* WSi2C3 (Imm2), (100) surface, 7.6 Å film: optB88-vdW (remark: doubtful: it includes the strain energy of another functional's geometry) surface energy per unit area 2.08 J/m2
* Sc6SiSe5 (C2/m), (010) surface, thickness t = 17.2 Å: DFT-r2SCAN surface energy per unit area 0.89 J/m2